{"compound": "Y3AlF12", "space_group": "Im-3m, no. 229", "method": "r2SCAN", "volume [Å³ per atom]": 18}
{"compound": "HfNiSi2(100)", "space_group": "Pmn21, no. 31", "system": "3.8 Å thick layer", "method": "PBEsol", "work function [eV]": 4.5}